Computed values

## Ge5Pb3 [Pm]
PET-OMAD-S (machine-learned potential) results
V/N: 28 Å³ per atom

## ordered Sc0.25In0.25Al0.5N [P3m1], -1% isotropic strain within the (10-10) plane
CHGNet 0.3.0 (machine-learned potential) results
V/N: 13 Å³ per atom

## K2MoO6Zr [P4/mmm], P = 6 GPa
PET-OMAD-S (machine-learned potential) results
V/N: 13 Å³ per atom

## ScTaO4 [P-4m2]
rev-vdW-DF2 results
V/N: 11 Å³ per atom